Compound; Symmetry; Method; Result
orthorhombic Ca4Al3Ge; Pmm2; r2SCAN meta-GGA; "EFG tensor eigenvalue Vzz for Ge -2.76 ×10²¹ V/m²; EFG asymmetry parameter η at the Ge site 0.86; abs(CQ) for Ge 13.1 MHz; highest nuclear quadrupole resonance frequency of germanium 2.04 MHz"
monoclinic FrTi2Br7; P21/m; r2SCAN+U+rVV10; enthalpy of formation -1.59 eV/atom
trigonal LiMnTeO6; P312; r2SCAN meta-GGA; mean atomic spin moment of manganese including its induced spin density 1.99 Bohr magnetons
monoclinic SrCaRu; C2/m; r2SCAN+rVV10; "shear modulus G 13.5 GPa; Young's modulus (Y) 34.7 GPa; Poisson's ratio 0.29; theoretical density 3.76 g cm⁻³; inverse volume compressibility 25.6 GPa; elastic anisotropy (universal index) 1.1"